Simulation summary

[HSE06 hybrid DFT] triclinic Br1 Cl3 Cs1 O1 Ta1 (P1, #1) (remark: doubtful: it includes the strain energy of another functional's geometry): energy of mixing ΔE_mix (reference states: CsTaOCl4 and CsTaOBr4, both in space group C2) = 1.245 meV atom⁻¹